Simulation summary

We ran PBEsol on CuAl2O4 [Fd-3m] and found that its density of states within about 0.4 eV of the Fermi level is 0.484 states/eV per atom, its spin polarisation near the Fermi level is -70.37 % and its largest spin moment on one atom is 0.632 μB.

When the neutral yttrium self-interstitial (Y_i) in trigonal CaTe3Y2 [#164] (24-atom cell, μi = μi(pure element)) is calculated with PBEsol+SOC, the formation energy is 4.1 eV.

We ran HSE06 on a neutral phosphorus-on-aluminum antisite defect (P_Al) (site 1 of 5) in orthorhombic Al4AsP3 [#38] (32-atom cell, μi = μi(pure element)) (remark: doubtful: it includes the strain energy of another functional's geometry) and found that its formation energy is 3.6 eV.

When substitutional ruthenium on the niobium site (Ru_Nb) in AlB2-type niobium diboride (dopant: Ru, 25%) is calculated with GAM (remark: doubtful), the density of states within about 0.4 eV of the Fermi level is 0.424 states/eV per atom.

We ran r2SCAN on the (11-20) surface plane of trigonal FeH6MgRb2 [#164] (11.9 Å thick film) and found that its electron affinity is 1.4 eV.

We ran PBEsol on substitutional tin on the palladium site (Sn_Pd) in rhombohedral Cr3NPd [#166] (sublattice concentration 1/7) (remark: not the ground state; doubtful) and found that its substitution energy is -0.2 eV.

We ran HSE06 on substitutional zinc on the magnesium site (Zn_Mg) in tetragonal HfMg2Pd9 [#123] (sublattice concentration 1/4) and found that its substitution energy is 0.7 eV.

We ran HSE06 on substitutional sulfur on the iodine site (S_I) (site 1 of 2) in rhombohedral I6KPb2Rb [#146] (sublattice concentration 1/18) and found that its substitution energy is 2.2 eV.